Calculated properties

According to HSE06+BSE, rhombohedral AlB6As7 in R3 has an index of refraction n at a wavelength of 589 nm accounting for electron-hole attraction of 3.442.
According to MACE-MPA-0 (machine-learned potential), trigonal CoNiCu in P3m1 has a volume per atom of 11 Å³/atom.
According to DFT-r2SCAN, Zr5In2Pb in I4/mmm has a ΔEf of -0.3 eV per atom.
According to DFT-HSE06, Hf2ZrSiC4 in P3m1 (P3m1 order with 10% unlike pairs) has a ΔEf of -0.2 eV per atom.
At the DFT-PBEsol level, Sc10Sb3P5Te2 in Amm2 shows a D(E) averaged from about 0.4 eV below to about 0.4 eV above EF of 0.270 states/eV per atom.
At the DFT-r2SCAN level, triclinic HgMg2Zn2STe4 in P1 (on the lattice of HgZn2Cd2STe4) shows a CBM effective mass of 0.13 m0.
At the PET-OMat-S (machine-learned potential) level, trigonal Na2Ta2Se3S in P3m1 shows a volume per atom of 20 Å³/atom.
At the SevenNet-0 (machine-learned potential) level, hexagonal ScFeSb in P6_3mc (remark: doubtful: it relaxed to a cell whose proportions differ from the given one's by over 8%) shows a bulk modulus of 85 GPa.
At the DFT-PBEsol level, hexagonal YScCS in P6_3mc shows an elastic stiffness constant C33 of 256.0 GPa, an elastic stiffness constant C44 of 85.30 GPa, a ν_VRH of 0.222, a longitudinal acoustic velocity (polycrystalline average) of 7.254 km s⁻¹, an isotropic aggregate VS of 4.336 km s⁻¹ and a θD from the mean sound velocity of 558.7 K.
According to DFT-PBEsol, Zn6SSe2Te3 in Pmm2 (remark: without LO-TO splitting) has a top zone-centre optical mode of 290 cm-1.
According to DFT-PBEsol, tetragonal Mn4CoPtNi4 in P4/m (remark: not the ground state) has a longitudinal acoustic velocity (polycrystalline average) of 5.467 km s⁻¹, an isotropic aggregate VS of 3.017 km s⁻¹ and a θD from the mean sound velocity of 441.8 K.
According to r²SCAN+rVV10, monoclinic HfZrPtS6 in Cm has a calculated smallest direct gap of 1.453 eV.